unsupported 7-cation-layer ZrO₂ (001) slab cleaved from the monoclinic P21/c phase, uncovered surfaces
functional: r2SCAN+rVV10
remark: not checked against measurements
surface stress f along the 5.13 Å cell axis (f > 0 for tension): 2.79 N/m
surface stress component perpendicular to the 5.13 Å axis (positive in tension): 4.37 N/m
magnitude of the surface shear stress along the 5.13 Å cell edge: 0.02 N/m